Crystal & Symmetry & Case & Theory & Remark & Mean initial-state S 2p binding energy shift of 2 atoms at 3.4 Å from the defect centre, relative to the pristine crystal [eV] & Mean initial-state Mo 3d binding energy shift of 2 atoms at 4.0 Å from the defect centre, relative to the pristine crystal [eV] & Mean initial-state S 2p binding energy shift of 2 atoms at 4.1 Å from the defect centre, relative to the pristine crystal [eV] \\
\hline
molybdenite (MoS$_{2}$) & P6$_{3}$/mmc, no. 194 & F–Ti complex ($\mathrm{F_{S}}$–$\mathrm{Ti_{Mo}}$), 2H polytype, experimental lattice constants, charge state -1 & DFT (r2SCAN) & such values missed their lab check, which had only other elements & -0.36 & -0.58 & -0.29 \\